| Formula | Space group | System | Theory | Remark | Energy per atom referenced to form 1 in space group P-3m1 [meV atom⁻¹] |
|---|---|---|---|---|---|
| SrY2S3 | P-3m1 | input structure: variant 2 in space group P-3m1 | rSCAN | doubtful: it includes the strain energy of another functional's geometry | -5.210 |